Crystal & Space group & System & Functional & Result \\
\hline
ZrMoMnOs & I$\bar{4}$m2 & - & r²SCAN & D(E) averaged from about 0.4 eV below to about 0.4 eV above E$_F$ 0.801 states/eV per atom; largest single-site spin moment (m$_{max}$) 3.046 μB \\
MgZnSe2 & P63mc & +2.4% biaxial strain in the (0001) plane & GGA-PBE & softest optical mode frequency at q = 0 (negative if unstable) 38.36 1/cm \\